Simulation summary

Calculations on a shorted capacitor of wurtzite Al0.67Sc0.33N (0001) on Pt(111) and under Hf-ended HfN(111) (8 cation planes thick, ordered alloy with zigzag chains of the rarer cation, fcc Pt and rock-salt HfN strained to fit the film, abrupt single-domain model) with PBEsol on r2SCAN+rVV10 geometries (remark: not checked against measurements; a band edge may be pinned at the Fermi level) yield a polarisation-induced change in mean electron barrier Δφ_n (both interfaces, up state minus down state) of -0.55 eV.
Calculations on a shorted capacitor of polar (Pca21) Hf0.5Zr0.5O2 (111) between Pt(111) electrodes (6 cation planes thick, ordered alloy, fcc Pt strained to fit the film, abrupt single-domain model, polarization counted from cubic fluorite, with Ta in place of all the outermost cations and 1/2 O added for each outermost cation at its top interface) with LDA on r2SCAN+rVV10 geometries (remark: not checked against measurements; an electrode reconstructed) yield a polarisation-induced change in mean electron barrier Δφ_n (both interfaces, up state minus down state) of 0.05 eV and an energy difference between polarization states (up minus down) of -0.01 J/m2.
With r2SCAN+rVV10, we obtain for an orthorhombic (Pca2_1) Hf0.5Zr0.5O2(001) ferroelectric capacitor with W(110) electrodes at zero bias (thickness 8 cation planes, ordered alloy, bcc W electrodes strained onto the film, abrupt single-domain, P with respect to cubic fluorite, top interface with its first electrode layer replaced by Ti) (remark: not checked against measurements; a band edge is near the Fermi level in r2SCAN+rVV10, so carriers may spill into the film; electrons in the film probably pin an interface's barrier) a polarisation-induced change in mean electron barrier Δφ_n (both interfaces, up state minus down state) of -0.79 eV.
With LDA on r2SCAN+rVV10 geometries, we obtain for a shorted capacitor of polar (Pca21) HfO2 (001) between W(110) electrodes (8 cation planes thick, bcc W strained to fit the film, abrupt single-domain model, polarization counted from cubic fluorite, with 1/2 O removed and 1/2 N added for each outermost cation at its top interface) (remark: not checked against measurements) a polarisation-induced change in mean electron barrier Δφ_n (both interfaces, up state minus down state) of -0.46 eV and an energy difference between polarization states (up minus down) of 0.04 J/m2.